* non-crystalline HfO2 with 6.7 surface OH groups per square nanometer, reaction O-H* + Hf(NMe2)4 → O-Hf(NMe2)3* + HNMe2 (Hf(NMe2)4 = tetrakis(dimethylamido)hafnium) at a full inhibitor layer of hexanethiol (bound by HexSH + OH* → C6H13S* + H2O; 4.2 per nm²), less one molecule per cell,, 1.19 nm² cell, gas at 10 Pa: transition-state theory on HSE06-D3(BJ)//r2SCAN+rVV10 (remark: not checked against measurements; from a constrained structure, not a true saddle; one patch of a glass that a learned potential made; the top may be a constrained point on the way into the layer; with estimated vibrations) lg(k/s⁻¹) for the reaction starting from the adsorbed state, 250 °C -4.0
* non-crystalline SiO2 with 4.1 surface OH groups per square nanometer, reaction O-[C3H9Si]* + Si(OH)(OtBu)3 → O-Si(OtBu)3* + [C3H9Si]OH (Si(OH)(OtBu)3 = tris(tert-butoxy)(hydroxy)silane) at a full inhibitor layer of (dimethylamino)trimethylsilane (bound by SiMe3(NMe2) + H* → SiC3H9* + C2H7N; 2.8 per nm²), less one molecule per cell,, 1.45 nm² cell, gas at 10 Pa: transition-state theory on optB88-vdW//r2SCAN+rVV10 (remark: not checked against measurements; a higher saddle may lie on the way; one patch of a glass that a learned potential made; the slab has a lower form; with estimated vibrations) lg(k/s⁻¹) for the reaction starting from the adsorbed state, 250 °C -20.5
* bare Ru(0001) surface, reaction [C5H7O2]* + Ru(tmm)(CO)3 → [C5H7O2]Ru(tmm)(CO)2* + CO (Ru(tmm)(CO)3 = tricarbonyl(trimethylenemethane)ruthenium) at a full inhibitor layer of acetylacetone (enol) (bound by Hacac → C5H7O2* + ½ H2; 2.5 per nm²), less one molecule per cell,, 1.57 nm² cell, gas at 10 Pa: transition-state theory on r2SCAN+rVV10 (remark: not checked against measurements; a higher saddle may lie on the way; from a constrained structure, not a true saddle; the top may be a constrained point on the way into the layer; with estimated vibrations) lg(k/s⁻¹) for the reaction starting from the adsorbed state, 250 °C 8.2
* bare W(110) surface, reaction HfCl4 → HfCl3* + Cl* at a full inhibitor layer of pinacolborane (bound by HBpin → BC6H12O2* + ½ H2; 2.7 per nm²), less one molecule per cell,, 1.48 nm² cell, gas at 10 Pa: transition-state theory on optB88-vdW//r2SCAN+rVV10 (remark: not checked against measurements; the inhibitors move aside, over an unknown barrier; with estimated vibrations) lg(k/s⁻¹) for the reaction starting from the adsorbed state, 250 °C 10.7
* clean (100)-oriented TiN surface, reaction Ru(acac)2(CO)2 → C12H13O6Ru* + H* (by C-H scission, with the H going to the surface's N; Ru(acac)2(CO)2 = bis(acetylacetonato)dicarbonylruthenium) at a full inhibitor layer of butanethiol (bound by BuSH → C4H9S* + ½ H2; 5.6 per nm²), less one molecule per cell,, 1.78 nm² cell, gas at 10 Pa: transition-state theory on optB88-vdW//r2SCAN+rVV10 (remark: not checked against measurements; from a constrained structure, not a true saddle; its electronic state is in doubt; the reference layer relaxed to a lower form; with estimated vibrations) lg(k/s⁻¹) for the reaction starting from the adsorbed state, 250 °C -35.2